Calculated properties

DFT (r2SCAN) run on manganese tetraboride in Immm, No. 71 finished: largest B–ligand distance in the first coordination shell = 2.186 Å
DFT-PBEsol run on FeB-type manganese monoboride, +1.5% uniaxial strain along [010] finished: largest B–ligand distance in the first coordination shell = 1.815 Å, average transverse strain = -0.402 %
DFT (r2SCAN) run on titanium monoboride in Pnma, No. 62, +3% uniaxial strain along [100] finished: largest B–ligand distance in the first coordination shell = 1.809 Å, average transverse strain = -0.515 %
DFT (r2SCAN) run on dimanganese boride in Fddd, No. 70, +3% biaxial strain in the (100) plane finished: largest B–ligand distance in the first coordination shell = 2.197 Å, out-of-plane strain ε⊥ for the (100) orientation = -1.762 %
DFT (r2SCAN) run on SrIr2B2 in Fddd, +4.5% biaxial strain in the (001) plane finished: largest B–ligand distance in the first coordination shell = 2.196 Å, out-of-plane strain ε⊥ for the (001) orientation = -4.456 %
hybrid DFT (HSE06) run on MgB4 in Pnma, -1.2% biaxial strain in the (100) plane finished: largest B–ligand distance in the first coordination shell = 1.811 Å, out-of-plane strain ε⊥ for the (100) orientation = 0.961 %
DFT (r2SCAN) run on CaB4O7 in Cmcm finished: largest B–ligand distance in the first coordination shell = 1.630 Å
DFT (r2SCAN) run on V3B4 in Immm, No. 71, at 4 GPa finished: largest B–ligand distance in the first coordination shell = 1.749 Å, relative volume change = -1.337 %